Calculated properties

## Ni2Al2Ge (P3m1)
r²SCAN results
bulk modulus: 150 GPa

## Ba7CsNb4O24Sc4 (P-43m, no. 215)
r²SCAN results
bulk modulus: 154 GPa

## Cl6Ge2H4PTl (P21, no. 4)
r²SCAN+rVV10 results
bulk modulus: 13 GPa

## Ag2CdS2Se2Sn (Pc, no. 7)
r²SCAN+rVV10 results
bulk modulus: 52 GPa